First-principles data

Within r2SCAN meta-GGA, Zr3Ir2Pd (Cmmm) is found to have a color coordinate L* of 76, a CIE 1976 a* coordinate of 6, a color parameter b* of 14 and a chroma (C*_ab) of 15.
Within r2SCAN meta-GGA, NbV3Mo4 (P4/mmm) is found to have a color coordinate L* of 82, a CIE 1976 a* coordinate of -2, a color parameter b* of 3 and a chroma (C*_ab) of 4.
NiPd2Pt (C2/m) was studied in r2SCAN meta-GGA, where its color coordinate L* equals 87, its CIE 1976 a* coordinate equals 0.00, its color parameter b* equals 5 and its chroma (C*_ab) equals 5.
Within r2SCAN+rVV10, BaBi3 (Pm-3m) is found to have a color coordinate L* of 88, a CIE 1976 a* coordinate of 1, a color parameter b* of 5 and a chroma (C*_ab) of 5.
LaPt2Si3 (I4/mmm) was studied in r2SCAN meta-GGA, where its color coordinate L* equals 71, its CIE 1976 a* coordinate equals 2, its color parameter b* equals -4 and its chroma (C*_ab) equals 5.
Within r2SCAN meta-GGA, Y6CO5 (C2/m) is found to have a color coordinate L* of 91, a CIE 1976 a* coordinate of -9, a color parameter b* of 47 and a chroma (C*_ab) of 48.
Within r2SCAN+rVV10, La4SbSeS2 (P2/m) is found to have a color coordinate L* of 54, a CIE 1976 a* coordinate of -6, a color parameter b* of -9 and a chroma (C*_ab) of 11.
Ho2SbO2 (I4/mmm) was studied in r2SCAN meta-GGA, where its color coordinate L* equals 70, its CIE 1976 a* coordinate equals 23, its color parameter b* equals 48 and its chroma (C*_ab) equals 53.
Within r2SCAN meta-GGA, SrIr4Zn8 (I4/mmm) is found to have a color coordinate L* of 73, a CIE 1976 a* coordinate of 6, a color parameter b* of 9 and a chroma (C*_ab) of 10.
Mg2Rh (Pnma) was studied in r2SCAN meta-GGA, where its color coordinate L* equals 78, its CIE 1976 a* coordinate equals 4, its color parameter b* equals 7 and its chroma (C*_ab) equals 7.
Within r2SCAN meta-GGA, Ba3Pd2Pt7 (R-3m) is found to have a color coordinate L* of 80, a CIE 1976 a* coordinate of 0.00, a color parameter b* of 4 and a chroma (C*_ab) of 4.
La3W2N6 (I4/mmm) was studied in r2SCAN meta-GGA, where its color coordinate L* equals 52, its CIE 1976 a* coordinate equals -1, its color parameter b* equals -13 and its chroma (C*_ab) equals 13.
Within r2SCAN meta-GGA, Ba2Pd6GaB (R-3m) is found to have a color coordinate L* of 77, a CIE 1976 a* coordinate of 0.00, a color parameter b* of 3 and a chroma (C*_ab) of 3.
V5Mo4Re (P4/mmm) was studied in r2SCAN meta-GGA, where its color coordinate L* equals 81, its CIE 1976 a* coordinate equals -1, its color parameter b* equals 3 and its chroma (C*_ab) equals 3.
Within r2SCAN meta-GGA, Pd6CuSb (C2/m) is found to have a color coordinate L* of 83, a CIE 1976 a* coordinate of 1, a color parameter b* of 4 and a chroma (C*_ab) of 4.
Within r2SCAN meta-GGA, YNbAl (P4/nmm) is found to have a color coordinate L* of 76, a CIE 1976 a* coordinate of 1, a color parameter b* of 1 and a chroma (C*_ab) of 2.